First-principles data

Sr$_2$ZnO$_3$ [C2/c], (001)-oriented surface, d$_{slab}$ = 11.8 Å by HSE12s -> E$_{vac}$ − E$_{CBM}$ 1.86 eV
In$_2$Sb$_4$Se$_4$Te$_5$, nanosheet by TASK (remark: doubtful) -> E$_{vac}$ − E$_{CBM}$ 4.32 eV
YWN$_3$ [Ama2], (010)-oriented surface, d$_{slab}$ = 7.2 Å by optPBE-vdW -> E$_{vac}$ − E$_{CBM}$ 3.09 eV
Ba2SrS3 [P-3m1], (10-10) surface, 11.4 Å film by HSEsol -> E$_{vac}$ − E$_{CBM}$ 2.13 eV
MoNCl$_3$ [P$\bar{1}$], nanosheet, layer number N = 1 by HISS -> E$_{vac}$ − E$_{CBM}$ 5.86 eV
ReTe2, sheet by TASK -> E$_{vac}$ − E$_{CBM}$ 3.35 eV
CsPb2Cl5 [Immm], (100) surface, 6.5 Å film by r2SCAN+rVV10 -> E$_{vac}$ − E$_{CBM}$ 2.91 eV
(11-20) AuCl2K surface [#194], film thickness 7.4 Å by r2SCAN meta-GGA -> E$_{vac}$ − E$_{CBM}$ 2.02 eV